First-principles data

| formula | space group | case | method | result |
|---|---|---|---|---|
| V3WMo4 | P4/mmm | neutral tungsten-site vacancy, relative to the pure elements, supercell of 32 atoms | GGA-PBEsol | E_form 3.87 eV |
| BaMgCu2(11-20) slab | R-3m | 6.8 Å thick | r²SCAN | mean nearest-neighbour distance 2.700 Å; film thickness measured between the outermost atomic centers 4.912 Å; minimum interatomic distance 2.475 Å |
| Y2Au3AgGa4 | P-4m2 | neutral gold-on-yttrium antisite, 30-site supercell | HISS | density of states N(E) averaged over approximately EF ± 0.4 eV 0.342 states/eV per atom |
| chromium diphosphide (CrP2) | - | thin (100)-oriented layer, ~7 Å thick, outermost Cr replaced by Mo | GGA-PBEsol | density of states N(E) averaged over approximately EF ± 0.2 eV 0.543 states/eV per atom |